First-principles data

Calculations on a 2D slab of InSbTe₃ with BLYP (remark: doubtful) yield an ionization potential (IP) of 4.86 eV.
With revPBE, we obtain for ordered Sc₀.₇₅Ga₀.₂₅N [#166] a theoretical minimum direct energy gap of 1.147 eV.
Calculations on Ga4Al4P7Sb [Pm] with LDA yield a theoretical band gap of 0.45 eV.
Calculations on InGaPAs [#115] ((001) in-plane biaxial strain of +0.75%) with LDA yield a lowest zone-center optical phonon frequency (negative if imaginary) of 49.55 cm⁻¹.
Calculations on MnSe [#194] ((101̄0) in-plane biaxial strain of +1%) with PBEsol yield a cell parameter along the c axis of 6.109 Å, a D_calc of 6.202 g/cm3, an average distance from each atom to its closest neighbor of 2.606 Å, a minimum first-shell coordination distance d_min of Se of 2.606 Å, a longest Se bond length in the first coordination shell of 2.623 Å and a lattice strain Δd/d_0 of the (101̄0) planes of -0.731 %. When unstrained MnSe (Fm-3m) is measured, the density is 5.59 g/cm³. When unstrained MnSe (NiAs type, P63/mmc) is measured, a = 3.87, c = 6.3 Å (powder, 4.2 K, neutron diffraction).
With PBE, we obtain for SrCa₂CrBi₃ [#64] a ΔH_f of -0.47 eV atom⁻¹.
Calculations on B1 SiC ((001) in-plane biaxial strain of +1%) with PET-OMat-S (machine-learned potential) yield a lowest zone-center optical phonon frequency (negative if imaginary) of 358.4 cm⁻¹.
With LDA, we obtain for TiMo [Cmmm] (+1% uniaxial strain along [010]) a mean atomic volume of 15.2 Å^3/atom.
With PBEsol, we obtain for CdHgSe2 [P-4m2] a C44 of 21.89 GPa, a Poisson's ratio (Voigt–Reuss–Hill average) of 0.370, a polycrystalline longitudinal sound velocity of 3.234 km/s, a speed of sound (shear waves, polycrystal) of 1.467 km/s and a Debye temperature Θ_D from the average sound velocity of 161.0 K.
Calculations on CsGeCl₃ [#160] with PBEsol yield a Hill shear modulus of 10.39 GPa, an aggregate Young's modulus Y (VRH) of 24.80 GPa, a C11 of 27.25 GPa, a C12 of 5.67 GPa and a C13 of 8.44 GPa.
With PBE, we obtain for PbMgSeTe [#160] a mean atomic volume of 28.2 Å^3/atom.
With r2SCAN, we obtain for a sheet of GeSb2Se2Te2 (remark: doubtful) an electron affinity χ of 5.46 eV.